formula	system	theory	remark	result
SiO2(101) (α-cristobalite, 4.9 single silanols/nm²)	band of the antisymmetric C-H stretch of CH3 bonded to Si (6 modes per cell) at the reacting site before the step O-SiMe3* + Sn(NMe2)4 → O-Sn(NMe2)3* + SiMe3(NMe2) (earlier: SiMe3(NMe2) binds at O-H and loses NMe2 as HNMe2), simulation cell of 1.6 nm²	r2SCAN+rVV10	such values missed their lab check in r2SCAN+rVV10	min. harmonic freq. in the band 3089 cm^-1; ω_harm (highest mode of the band) 3098 cm^-1; harmonic vibrational frequency for an electric field normal to the surface 3097 cm^-1; harmonic IR band position for light polarized parallel to the surface 3091 cm^-1
otherwise H-passivated (110) surface of Ge	band of the bend of GeH bonded to three Ge (2 modes per cell) beside the reacting site before the step SiH2Cl2(g) → SiHCl2* + H* (at two bonded surface atoms (bare Ge and bare Ge)), simulation cell of 1.4 nm²	r2SCAN+rVV10	-	min. harmonic freq. in the band 566 cm^-1; ω_harm (highest mode of the band) 580 cm^-1
otherwise H-passivated (110) surface of Si	band of the bend of SiH bonded to three Si (4 modes per cell) beside the reacting site before the step Ge2H6(g) → GeH3* + GeH3* (at two bonded surface atoms (bare Si and bare Ge)), simulation cell of 1.3 nm²	r2SCAN+rVV10	-	min. harmonic freq. in the band 617 cm^-1; ω_harm (highest mode of the band) 636 cm^-1
clean monoclinic HfO2(-111) surface	band of the antisymmetric C-H stretch of CH3 bonded to N (the 3rd highest in wavenumber of 3 such; 2 modes per cell) at the reacting site after the step SiMe2(NMe2)2 → SiMe2(NMe2)* + NMe2*, simulation cell of 1.3 nm²	r2SCAN+rVV10	such values missed their lab check in r2SCAN+rVV10; the product may have lower forms	min. harmonic freq. in the band 2919 cm^-1; ω_harm (highest mode of the band) 2935 cm^-1
bare Ir(111)	band of the C-C stretch of CH bonded to two C and Ru (the higher in wavenumber of 2 such; 2 modes per cell) at the reacting site after the step RuCp2 → Ru(C5H5)* + C5H5*, 1.0 nm² cell	r2SCAN+rVV10	such values missed their lab check in r2SCAN+rVV10; the product may have lower forms	min. harmonic freq. in the band 1371 cm^-1; ω_harm (highest mode of the band) 1375 cm^-1
NH2/NH-terminated β-Si3N4(0001) (6.0 NH2 nm⁻², 6.0 NH nm⁻²)	band of the bend of CH bonded to two C and Ru (mixed with the wag of CH2 bonded to two C; the 3rd highest in wavenumber of 7 such; 2 modes per cell) at the reacting site after the step Ru(chd)(CO)3 → Ru(chd)(CO)2* + CO (chd = 1,3-cyclohexadiene), simulation cell of 1.5 nm²	r2SCAN+rVV10	such values missed their lab check in r2SCAN+rVV10; the product may have lower forms	min. harmonic freq. in the band 1129 cm^-1; ω_harm (highest mode of the band) 1155 cm^-1